The recoil ejection of GeF from the surface of initially clean Ge(100)-p(2×2) (asymmetric dimers) with 3.1 HF/nm² added (1.28 nm² cell, 0 K, one simulation of a 6.811 eV kick along the outward normal to the whole GeF unit, which is anchored by 3 Ge-Ge bonds and whose Ge sits 1.66 Å below the top atom) was studied in r2SCAN molecular dynamics, where its magnetic moment within the GeF's atomic spheres (at 143.8 fs) equals 0.18 μB, its magnetic moment within the GeF's atomic spheres (at 178.3 fs) equals 0.26 μB and its magnetic moment within the GeF's atomic spheres (at 215.8 fs) equals 0.31 μB.